Calculated properties

Task: estimate the DFT-r2SCAN result for TiPtCu (P4/nmm) (on the lattice of TiPtAu).
Answer: avg. NN distance r<sub>NN</sub> 2.652 angstrom and average distance from the Cu site to its 14 nearest neighbors 2.936 angstrom

Task: estimate the DFT-HSE06 result for CaZr<sub>2</sub>TeO<sub>8</sub> (Cmmm, no. 65) ((001) in-plane biaxial strain of +3%, no out-of-plane cell relaxation).
Answer: avg. NN distance r<sub>NN</sub> 2.008 angstrom, shortest Te–X distance (X in the first shell) 1.930 angstrom and longest Te–X distance (X = first-shell neighbor) 2.003 angstrom

Q: What does DFT-r2SCAN give for CuYTe<sub>2</sub> (I-42d, no. 122) (same cell size and shape as CuInTe<sub>2</sub>)?
A: The avg. NN distance r<sub>NN</sub> is 2.625 angstrom and the average distance from the Y site to its 4 nearest neighbors is 2.887 angstrom.

Q: What does DFT-r2SCAN give for ordered Si<sub>0.5</sub>Ge<sub>0.5</sub> (P-6m2, no. 187) ((0001) in-plane biaxial strain of +1%, no out-of-plane cell relaxation)?
A: The avg. NN distance r<sub>NN</sub> is 2.393 angstrom, the shortest Ge–X distance (X in the first shell) is 2.415 angstrom and the longest Ge–X distance (X = first-shell neighbor) is 2.475 angstrom.

Task: estimate the DFT-r2SCAN result for W<sub>2</sub>GaP (P4mm, no. 99) (same cell size and shape as W<sub>2</sub>SiP).
Answer: avg. NN distance r<sub>NN</sub> 2.549 angstrom and average distance from the Ga site to its 9 nearest neighbors 2.631 angstrom

Q: What does DFT-r2SCAN give for CoNi<sub>2</sub>Ga (P4/mmm, no. 123) (uniaxial strain ∥ [001]: -3%, transverse dimensions constant)?
A: The avg. NN distance r<sub>NN</sub> is 2.470 angstrom, the shortest Ni–X distance (X in the first shell) is 2.470 angstrom and the longest Ni–X distance (X = first-shell neighbor) is 2.552 angstrom.

Q: What does DFT-r2SCAN give for CsBaN3O6 (R3) (on the lattice of CsCaN3O6)?
A: The avg. NN distance r<sub>NN</sub> is 1.549 angstrom and the average distance from the Ba site to its 9 nearest neighbors is 2.703 angstrom.

Task: estimate the DFT-PBEsol result for Ga<sub>3</sub>NP<sub>2</sub> (Imm2, no. 44) ((001) in-plane biaxial strain of +1.6%, no out-of-plane cell relaxation).
Answer: avg. NN distance r<sub>NN</sub> 2.117 angstrom, shortest Ga–X distance (X in the first shell) 1.974 angstrom and longest Ga–X distance (X = first-shell neighbor) 2.367 angstrom